Calculated properties

an As vacancy decorated with 2 H near the interface of Al2O3 on an As-terminated GaAs(001) substrate (0.7 Å into the GaAs from its upper (001) interface with Al2O3, arsenic-terminated (interface 1)) was studied in r2SCAN (remark: one site in one model; this method missed its lab check), where its Ga-H bond length, charge state -1 equals 1.575 Å, its harmonic-approximation Ga-H stretch wavenumber ν̃ at q = -1 equals 1809 cm-1, its anharmonic Ga-H stretch vibration wavenumber, q = -1 equals 1729 cm-1, its harmonic ν̃(Ga–D) for defect charge -1 equals 1289 cm-1 and its anharmonic ν(Ga-D), q = -1 equals 1248 cm-1.